Calculated properties

hydroxylated m-HfO2(-111) termination (per nm²: 2.3 terminal OH, 2.3 μ-OH, 2.3 H2O), reacted HF (split into F (on Hf) and H (on O)), 0.76 nm⁻² coverage by r2SCAN on r2SCAN+rVV10 geometries (remark: other products may be lower) → shift of the vacuum level by the adsorbate (relative to the adsorbate-free surface) -0.05 eV
α-cristobalite SiO2(101) with 2.4 OSiMe3 and 2.4 OH per nm², intact adsorbed TiF4, coverage 0.61 per nm² by r2SCAN on r2SCAN+rVV10 geometries (remark: one of several forms of this termination) → shift of the vacuum level by the adsorbate (relative to the adsorbate-free surface) 0.34 eV